Calculated properties

compound & symmetry & case & theory & remark & result \\
\hline
HCOOH adsorbed on Rh(111) already carrying 9.9 CO adsorbates per square nanometre & - & surface cell area 1.01 nm² & rev-vdW-DF2 & this method missed its lab check on clean surfaces & chemisorption or physisorption energy (negative if bound) -0.88 eV \\
N on O's site in amorphous In-Ga-Zn oxide (In:Ga:Zn = 1:2:1) & - & at an O site originally bonded to Ga at 1.88 Å, Ga at 1.93 Å, Ga at 1.98 Å, Fermi level at the conduction band minimum, against ½N2 and ½O2 & r²SCAN & a learned potential made the glass; not checked against measurements, and a related check on crystals missed; one site in one model & charged-state formation energy (q = +1) 5.12 eV \\
Si(100)-(2×1), with one H on each dimer atom & - & Cl atom (in AlCl2; bonded to Al; one of 2 alike) of the adsorbed product of the step Si-H* + AlCl3 → Si-AlCl2* + HCl, coverage 0.85 per nm² & PBEsol ΔSCF on r2SCAN+rVV10 geometries & not checked against measurements; the product may have lower forms & chemical shift ΔEb of the chlorine 2p3/2 binding energy relative to chlorine bonded to aluminum in AlCl₃ vapour -2.25 eV \\
elementary step BHCl₂* + * → BHCl* + Cl* on Ir(111) & - & - & harmonic transition-state theory on rev-vdW-DF2 & this method missed its lab check on barriers & log10 of the rate constant of the forward reaction in s⁻¹ at 200 °C 11.7; log10 of the rate constant of the forward reaction in s⁻¹ at 300 °C 12.0; log10 of the rate constant of the forward reaction in s⁻¹ at 400 °C 12.1; base-10 logarithm of the per-site reverse rate constant in s⁻¹ at 300 °C and unit coverages 7.9; log₁₀ of the surface reaction probability per collision from the gas phase at 300 °C 0.0 \\
gaseous Se2 & - & name: diselenium & ωB97M-V//ωB97X-D3(BJ) & - & energy change on structural relaxation of the cation after vertical ionization -0.09 eV; E(anion, optimized) − E(anion, neutral geometry) -0.14 eV \\
zinc-blende GaAs & F-43m & N on As's site, charge 0, Td symmetry, atom: the defect's N, with 4 Ga as neighbours & r²SCAN & - & single-atom spring constant k_max along the stiffest direction with all other atoms clamped 9.85 eV/Å²; self-force constant along the middle principal axis with the rest of the lattice frozen 9.84 eV/Å²; lowest eigenvalue of the single-atom Hessian (all other atoms frozen) 9.84 eV/Å² \\
the gas-phase ion-pair formation e⁻ + AsCl → As⁺ + Cl⁻ + e⁻ & - & - & CCSD(T)//ωB97X-D3(BJ) & not checked against measurements; an atom's spin-orbit lowering may be too small & Eth (thermochemical, 0 K) 9.25 eV \\
gaseous Al(N(CH3)2)Br2 & - & 10 Pa in N₂ diluent (100 Pa) & unimolecular rate theory on ωB97M(2)//PBE0-D3(BJ) & the same calculation in ωB97M-V missed its lab check on main-group rates & log10 of the total unimolecular decomposition rate constant in s⁻¹ at 100 °C, one-step channels -10.5; log10 of the total unimolecular decomposition rate constant in s⁻¹ at 200 °C, one-step channels -5.4; log10 of the total unimolecular decomposition rate constant in s⁻¹ at 300 °C, one-step channels -2.1; log10 of the total unimolecular decomposition rate constant in s⁻¹ at 400 °C, one-step channels 0.2; temperature at which the total single-step unimolecular decomposition rate constant reaches 0.01 s⁻¹ 305 °C \\
non-crystalline In–Ga–Zn oxide with [In]:[Ga]:[Zn] = 1:3:6 & - & O atom (neighbours Ga at 1.84 Å (which has 4 O), Zn at 2.11 Å (4 O), Zn at 2.17 Å (4 O), In at 2.19 Å (5 O)), pristine structure from quench run 1 & r2SCAN ΔSCF & not checked against measurements; a learned potential made the glass & EB(O 1s) − ⟨EB(O 1s, defect-free film)⟩ -0.05 eV \\
reaction SiI* + H* → HI* + Si* on Ru/Si-terminated CsCl-type RuSi(110) & - & - & rev-vdW-DF2 & not checked against measurements & ΔEr (each adsorbed species calculated separately) 1.18 eV \\
bare Ru(0001) vs. a-SiO₂ (4.1 OH/nm²) & - & initial uptake of RuO4 after the inhibitor thiophene (100 Pa; a full layer wherever it stays), precursor pressure at the surface 10 Pa & transition-state theory on rev-vdW-DF2//r2SCAN+rVV10 (no better than guessing on published processes) & this method missed its lab check on sticking probabilities; first steps on ideal surfaces, not a film's selectivity; one patch of a glass that a learned potential made; the limits are for a further step that takes 1 s or no time; the slab has a lower form; this approach missed its lab check on selectivity; uptake on Ru(0001) may be too high & lower estimate of log10 of the relative uptake rate, Ru(0001) vs. SiO₂, at T = 150 °C 12.2; lower estimate of log10 of the relative uptake rate, Ru(0001) vs. SiO₂, at T = 250 °C 10.7; lower estimate of log10 of the relative uptake rate, Ru(0001) vs. SiO₂, at T = 350 °C 9.6; upper limit of log10 of the uptake rate on Ru(0001) over that on SiO₂ at 150 °C 24.7; upper limit of log10 of the uptake rate on Ru(0001) over that on SiO₂ at 250 °C 23.1; upper limit of log10 of the uptake rate on Ru(0001) over that on SiO₂ at 350 °C 21.9 \\
an isolated pair of neutral Si and Mn atoms & - & lowest electronic state found, head-on collision, by centre-of-mass energy & scalar-relativistic CCSD(T) & not checked against measurements & distance of closest approach at 3000 eV 0.2945 Å \\